First-principles data

InNbO<sub>3</sub> (space group #227); DFT-r2SCAN; net magnetic moment 0.00 μB per atom
CaCu<sub>2</sub>S<sub>2</sub> (space group #164); r2SCANh; net magnetic moment 0.00 μB per atom
Zr<sub>6</sub>Pd<sub>7</sub>Al<sub>16</sub> (space group #225); DFT-r2SCAN; net magnetic moment 0.00 μB per atom
In<sub>8</sub>TcAs<sub>7</sub>S<sub>32</sub> (space group #82); DFT-r2SCAN (remark: the magnetic order is undecided); net magnetic moment 0.04 μB per atom
Zr<sub>3</sub>ZnGa<sub>3</sub> (space group #12); DFT-r2SCAN; net magnetic moment 0.00 μB per atom
MnSi<sub>2</sub>Se<sub>4</sub> (space group #166); r2SCAN+rVV10; net magnetic moment 0.00 μB per atom
SrRh<sub>2</sub>Ga<sub>3</sub> (space group #63); DFT-r2SCAN; net magnetic moment 0.00 μB per atom
RaZrO<sub>3</sub> (space group #221); DFT-HSE06; net magnetic moment 0.00 μB per atom